Simulation summary

(001) N1 Zn1 Zr2 surface in Cmcm, 8.8 Å film
functional: r²SCAN
WF: 3.47 eV

(101) B2 Cr3 surface in P4/mbm, 6.3 Å film
functional: r²SCAN
remark: doubtful
WF: 4.16 eV

(0001) Mo3 Ta2 surface in R-3m, 18.5 Å film
functional: r²SCAN+SOC
WF: 3.80 eV

(110) ordered Hf0.5Ti0.5Si2 surface in F222, 8.4 Å film
functional: rVV10
WF: 4.34 eV

(100) Au2 Ca2 Zn1 surface in P4/mbm, 3.7 Å film
functional: GGA-PBEsol
WF: 2.87 eV

Pt2Se3Te in P2/m, sheet, 2 layers
functional: BEEF-vdW
WF: 5.14 eV

(010) Nb3 Ru1 surface in Cmcm, 9.0 Å film
functional: r²SCAN
WF: 4.38 eV

(010) Ge3 Se4 surface in C2/m, 9.3 Å film
functional: r²SCAN
WF: 5.06 eV

(001) Ge1 Pd1 Zr1 surface in Pnma, 7.7 Å film
functional: r²SCAN+D3(BJ)-ATM
WF: 3.63 eV

(110) Al1 Ir1 Mg1 Zr1 surface in F-43m, 11.3 Å film
functional: r²SCAN
WF: 3.79 eV

TiRhCuSn in F-43m, (110) surface, 6.6 Å film
functional: optB88-vdW
WF: 4.60 eV

(110) Ni1 Ta8 surface in I4/mmm, 6.7 Å film
functional: r²SCAN
WF: 4.87 eV

(10-10) Ca1 Cu2 Ge1 surface in P6_3/mmc, 7.1 Å film
functional: LDA
WF: 3.71 eV

(100) Au5 Cu4 Ga2 surface in C2/m, 8.6 Å film
functional: HSE06
WF: 4.49 eV

Pd1 Te4 V1, Bi substitutional on vanadium in a sheet, 1 in 6
functional: HISS
remark: doubtful: this k-mesh is coarse for a metal
WF: 5.02 eV

(100) Sb1 Sr2 surface in I4/mmm, 12.4 Å film
functional: GGA-PBEsol
WF: 2.62 eV

LiAg3Ru2O6 in C2/m, (010) surface, 8.9 Å film
functional: HSE12
remark: doubtful: this k-mesh is coarse for a metal
WF: 4.65 eV

Nb3W2Mo4 in P-3m1, (10-10) surface, 7.8 Å film
functional: GGA-PBEsol
WF: 4.07 eV

La2Fe2O3S2 in I4/mmm, (100) surface, 7.9 Å film
functional: HSE06
remark: doubtful: the run may have ended in a false, metastable or unconverged electronic or spin state
WF: 3.09 eV

(11-20) Au1 Bi6 Pd1 surface in R-3, 10.5 Å film
functional: HISS
WF: 4.20 eV

Pd2Au2AgCu2 in C2/m, (001) surface, 17.7 Å film
functional: BEEF-vdW
WF: 4.92 eV

Sc2AgGa2 in C2/m, (010) surface, 4.2 Å film
functional: r²SCAN+SOC
WF: 3.90 eV

(001) Ga1 Rh5 Y6 surface in Immm, 14.5 Å film
functional: r²SCAN
WF: 3.37 eV

(11-20) Au2 Cu1 Sn3 surface in P6_322, 3.7 Å film
functional: HISS
remark: doubtful
WF: 4.59 eV